When a (110)-oriented SrHN surface (I4mm) (7.9 Å film) is calculated with rev-vdW-DF2 (remark: doubtful: the cell's symmetry or starting geometry may have kept it from a lower structure), the ionization potential is 2.4 eV.